Calculated properties

crystal & case & method & remark & result \\
\hline
alpha-quartz GeO2 & complex formed by a Ge vacancy and Ge-site P, charge -1, C1 symmetry, local vibrational mode: the 2nd highest of 6 found about its light atoms, mainly a stretch of O-P & DFT-r2SCAN & its lab check passed, but had no case like this; further local modes may be missing; may lie within the host's longitudinal optical band & harmonic wavenumber 1003 cm⁻¹ \\
α-cristobalite SiO2(101) slab bearing 4.9 single silanols (≡Si-OH) per square nanometer of surface & band of the bend of OH bonded to Si (the highest in wavenumber of 3 such; one mode per cell) at the reacting site after the step Si-O-H* + HfCl4 → Si-O-HfCl3* + HCl (earlier: SiCl4 binds at O-H and loses Cl as HCl, then H2O replaces the grafted group's Cl with OH, releasing HCl (three times)), in-plane cell area of 1.6 nm² & DFT-PBEsol & such values missed their lab check in r2SCAN+rVV10; the product may have lower forms & harmonic wavenumber 1234 cm⁻¹ \\
pristine Mo(110) & band of the symmetric stretch of H bonded to Mo and Si (mixed with the antisymmetric stretch of H bonded to Mo and Si; one mode per cell) at the reacting site after the step SiH2Cl* → SiH2* + Cl* (earlier: SiH2Cl2 dissociates at its bond to Cl), in-plane cell area of 1.1 nm² & r2SCAN+rVV10 & such values missed their lab check in r2SCAN+rVV10; the product may have lower forms & harmonic wavenumber 1578 cm⁻¹; harmonic wavenumber ν̃ of the deuterated analogue (D instead of H) 1121 cm⁻¹ \\
pristine Rh(111) & band of the symmetric Rh-C stretch of CH bonded to two C and Rh (mixed with the skeletal bend at CH bonded to two C and Rh; 2 modes per cell) at the reacting site after the step RuCp2 → Ru(C5H5)* + C5H5*, in-plane cell area of 1.0 nm² & DFT-PBEsol & such values missed their lab check in r2SCAN+rVV10; the product may have lower forms & mean harmonic wavenumber weighted by IR intensity 384 cm⁻¹ \\
otherwise H-terminated Si(001)-2×1 & band of the umbrella of SiH3 bonded to Si (one mode per cell) at the reacting site after the step Si2H6(g) → SiH3* + SiH3* (at the two atoms of one dimer (bare Si and bare C)), in-plane cell area of 2.4 nm² & rev-vdW-DF2 & the product may have lower forms & harmonic wavenumber 831 cm⁻¹ \\
β-Si3N4(0001) (NH2: 6.0 nm⁻², NH: 6.0 nm⁻²) & band of the wag of NH2 bonded to Hf and Si (mixed with the rock of NH2 bonded to Si; twist of NH2 bonded to Hf and Si; the higher in wavenumber of 2 such; one mode per cell) at the reacting site after the step N-HfCl(NH2)2* + NH3 → N-Hf(NH2)3* + HCl (earlier: HfCl4 binds at N-H and loses Cl as HCl, then NH3 replaces the grafted group's Cl with NH2, releasing HCl (twice)), in-plane cell area of 1.5 nm² & rev-vdW-DF2 & such values missed their lab check in r2SCAN+rVV10; the product may have lower forms & harmonic wavenumber 948 cm⁻¹ \\
GaAs & N interstitial defect, charge +1, Cs symmetry, local vibrational mode: the highest of 3, mainly a stretch of Ga-N & PBEsol at r2SCAN's lattice & the structure may be metastable in r2SCAN & harmonic wavenumber for a supercell of 64 lattice sites with single-k-point sampling 660 cm⁻¹ \\
hydroxylated α-Al2O3(0001), with 15.3 bridging OH per nm² & band of the bend of OH bonded to two Al (the 3rd highest in wavenumber of 3 such; one mode per cell) at the reacting site before the step O-H* + HfBr4 → O-HfBr3* + HBr, 1.4 nm² cell & DFT-PBEsol & such values missed their lab check in r2SCAN+rVV10; less sure, as it couples to atoms that were held & harmonic wavenumber 736 cm⁻¹ \\